formula; space group; theory; bulk modulus B [GPa]
monoclinic Cu2ZnGeTe3S; Cm, monoclinic; r²SCAN+rVV10; 63
YC; C2/m; r²SCAN+rVV10; 68
orthorhombic DyPtAl; Pnma, orthorhombic; DFT (r2SCAN); 124
hexagonal LiSmGe; P-62m, hexagonal; DFT (r2SCAN); 61
monoclinic Fe(SeO3)F; P21/c, monoclinic; r²SCAN+U; 70
tetragonal Ti4AlBi2; I4/mcm, tetragonal; DFT (r2SCAN); 84
hexagonal Eu(OH)Cl; P63mc, hexagonal; DFT (r2SCAN); 41
monoclinic SiAsS3; C2/m, monoclinic; r²SCAN+rVV10; 23
monoclinic Zn2TeO5; C2/c, monoclinic; DFT (r2SCAN); 152
rhombohedral Fe2(CO3)3; R3, rhombohedral; r²SCAN+U; 58
Hf4InSnN2; P-6m2; DFT (r2SCAN); 158
Nd2W3O12; C2/c; DFT (r2SCAN); 70
Y4OsBr4; C2/c; r²SCAN+rVV10; 42
MnV2TeO7; P-1; r²SCAN+U; 67
trigonal LaY(PO4)2; P-3m1, trigonal; DFT (r2SCAN); 110
tetragonal Ti5TaSb2; P-4m2, tetragonal; DFT (r2SCAN); 131
triclinic C10H9AgF3N3O3S; P-1, triclinic; r²SCAN+rVV10; 16
cubic Ta3PdAl2C; Fd-3m, cubic; DFT (r2SCAN); 216
PaNS; P4/nmm; DFT (r2SCAN); 157
tetragonal Cu4AuZn5; P4/mmm, tetragonal; DFT (r2SCAN); 135
monoclinic Co(NO3)2·2H2O; P21/c, monoclinic; r²SCAN+U+rVV10; 29
monoclinic C7H7CoNO6; C2/c, monoclinic; r²SCAN+rVV10; 37
monoclinic Y2Fe2Ge2C; C2/m, monoclinic; DFT (r2SCAN); 104
orthorhombic BaSrMgSb2; Cmc21, orthorhombic; r²SCAN+rVV10; 34
Sr10Al2ClF25; Fd-3m; DFT (r2SCAN); 75
C8H10Br2Cl4N6O2Pd; P-1; r²SCAN+rVV10; 17
triclinic Ca2CoRhO6; P-1, triclinic; r²SCAN+U; 168
orthorhombic V4O9; Pnma, orthorhombic; r²SCAN+U; 117
BaZnSnF6; P3; DFT (r2SCAN); 49
CuP4Se3Cl; P21/c; r²SCAN+rVV10; 16
C21H25NO6; P1; r²SCAN+rVV10; 10
tetragonal Sc3Pd2Al; P4/mmm, tetragonal; DFT (r2SCAN); 93